{"formula": "NaLi₂VO₄", "sg": "I4̄2m", "xc": "r2SCAN+D3", "ΔEf [eV atom⁻¹]": -2.50}
{"formula": "Cs₂Te", "sg": "I4₁/amd", "xc": "GGA-PBE", "ΔEf [eV atom⁻¹]": -0.93, "observed": "Cs2Te (Pnma): formation enthalpy -361.42 kJ/mol, or -1.2486 eV/atom (solution calorimetry)"}
{"formula": "Cs₂LiAuI₆", "sg": "I4/mmm", "xc": "r2SCAN meta-GGA", "atomic volume [Å³ per atom]": 43.1}
{"formula": "Li₅MnO₆", "sg": "P3̄", "xc": "r2SCAN+U", "net spin moment [μB/atom]": 0.00}
{"formula": "CrPO₄", "sg": "Cmmm", "xc": "r2SCAN+U", "B0 [GPa]": 273}
{"formula": "AgCuF₃", "sg": "I4/mcm", "xc": "r2SCAN meta-GGA", "net spin moment [μB/atom]": 0.00}
{"formula": "Ir₂Bi₇I₃", "sg": "Cm", "xc": "HSE06 hybrid DFT", "computed band gap [eV]": 0.53}
{"formula": "Li₄SiO₄", "sg": "I4₁/amd", "xc": "HSE06 hybrid DFT", "computed smallest direct band-gap energy Eg,dir [eV]": 6.62, "mass density [g cm⁻³]": 2.31, "E_compound − E_competing phases [meV atom⁻¹]": 113, "observed": "Li4SiO4 (P21/m): density 2.326 g/cm³"}
{"formula": "CoFeVO4", "sg": "Imma", "xc": "r2SCAN meta-GGA", "maximum atomic magnetic moment μ_max [μB]": 3.53, "saturation magnetization [T]": 0.00, "lowest energy among non-FM spin configurations, referenced to FM [meV per magnetic atom]": -206}
{"formula": "TlCu₂VS₄", "sg": "I4̄", "xc": "HSE06 hybrid DFT", "computed band gap [eV]": 1.93}
{"formula": "LiCa₄MnOs₂O₁₂", "sg": "P2₁/c", "xc": "r2SCAN+U", "ΔEf [eV atom⁻¹]": -2.36}
{"formula": "CaPtHg₂", "sg": "Cmcm", "xc": "r2SCAN meta-GGA", "net spin moment [μB/atom]": 0.00}